Computed values

compound	system	functional	remark	ΔE<sub>rxn</sub> (vs. free molecule + empty glass, negative = favourable) [eV]
organosilicate glass (SiCOH) with CH2 as a quarter of its bridges (modelled as Si32C16O48H32)	reaction Si-O + HCl → Si-Cl + H-O of one molecule with one Si-O bond, at one 1.63 Å bond picked as typical, with the attacked Si bonded to 3 O and 1 C, and the leaving O to 2 Si at an angle of 140° to the bond	rev-vdW-DF2 on r²SCAN+rVV10 geometries	the same calculation in r2SCAN+rVV10 missed its lab check on reaction energies; the glass is a bond-switching model; the attacked bond doesn't fully break	1.06